compound & space group & theory & result \\
\hline
BaMg$_{2}$P$_{2}$O$_{8}$ & No. 148 & SevenNet-0 (machine-learned potential) & elastic constant C44 36.08 GPa; Poisson's ratio (Hill average) 0.218; longitudinal speed of sound in a polycrystal 5.597 km/s; transverse speed of sound in a polycrystal 3.360 km/s; elastic Debye temperature 474.9 K \\
Y-Pt-Al compound YPtAl & No. 189 & PET-OMAD-S (machine-learned potential) & elastic constant C44 50.86 GPa; Poisson's ratio (Hill average) 0.359; longitudinal speed of sound in a polycrystal 4.183 km/s; transverse speed of sound in a polycrystal 1.964 km/s; elastic Debye temperature 245.7 K \\
Ag-Ga-Sn compound AgGaSn$_{2}$ & No. 123 & PET-MAD-S 1.6 (machine-learned potential) & elastic constant C44 13.64 GPa; Poisson's ratio (Hill average) 0.410; longitudinal speed of sound in a polycrystal 2.897 km/s; transverse speed of sound in a polycrystal 1.131 km/s; elastic Debye temperature 135.8 K \\
Mg2Cd3S4Se & R3m & MACE-MPA-0 (machine-learned potential) & elastic constant C44 12.59 GPa; Poisson's ratio (Hill average) 0.363; longitudinal speed of sound in a polycrystal 4.288 km/s; transverse speed of sound in a polycrystal 1.989 km/s; elastic Debye temperature 225.6 K \\
AcScWO$_{6}$ (actinium scandium tungsten oxide) & No. 149 & SevenNet-0+D3(BJ) (machine-learned potential) & elastic constant C44 42.27 GPa; Poisson's ratio (Hill average) 0.350; longitudinal speed of sound in a polycrystal 4.917 km/s; transverse speed of sound in a polycrystal 2.362 km/s; elastic Debye temperature 322.9 K \\
LiBeSb (lithium beryllium antimonide) & No. 129 & PET-MAD-S 1.6 (machine-learned potential) & elastic constant C44 38.11 GPa; Poisson's ratio (Hill average) 0.230; longitudinal speed of sound in a polycrystal 4.624 km/s; transverse speed of sound in a polycrystal 2.739 km/s; elastic Debye temperature 352.6 K \\
KHCl$_{2}$ & No. 166 & PET-MAD-S 1.6 (machine-learned potential) & elastic constant C44 0.49 GPa; Poisson's ratio (Hill average) 0.434; longitudinal speed of sound in a polycrystal 3.237 km/s; transverse speed of sound in a polycrystal 1.105 km/s; elastic Debye temperature 119.6 K \\
ZrMo$_{2}$AlN$_{4}$ (zirconium molybdenum aluminum nitride) & No. 156 & PET-OMAD-S (machine-learned potential) & elastic constant C44 47.36 GPa; Poisson's ratio (Hill average) 0.377; longitudinal speed of sound in a polycrystal 6.680 km/s; transverse speed of sound in a polycrystal 2.966 km/s; elastic Debye temperature 433.8 K \\
InAl$_{4}$As$_{4}$Bi & No. 160 & DFT-PBEsol & elastic constant C44 27.23 GPa; Poisson's ratio (Hill average) 0.283; longitudinal speed of sound in a polycrystal 4.600 km/s; transverse speed of sound in a polycrystal 2.530 km/s; elastic Debye temperature 285.0 K \\
Sr-Ca-Cu compound SrCaCu$_{2}$ & No. 225 & hybrid DFT (HSE06) & elastic constant C44 13.09 GPa; Poisson's ratio (Hill average) 0.285; longitudinal speed of sound in a polycrystal 3.468 km/s; transverse speed of sound in a polycrystal 1.903 km/s; elastic Debye temperature 213.4 K \\
In$_{6}$NP$_{4}$As & No. 146 & DFT-PBEsol & elastic constant C44 25.93 GPa; Poisson's ratio (Hill average) 0.307; Vickers hardness (empirical estimate) 4.679 GPa; longitudinal speed of sound in a polycrystal 4.602 km/s; transverse speed of sound in a polycrystal 2.429 km/s; elastic Debye temperature 281.2 K \\
Nb6WPt & I4/mmm & MACE-MPA-0 (machine-learned potential) & elastic constant C44 47.86 GPa; Poisson's ratio (Hill average) 0.383; longitudinal speed of sound in a polycrystal 5.249 km/s; transverse speed of sound in a polycrystal 2.289 km/s; elastic Debye temperature 296.2 K \\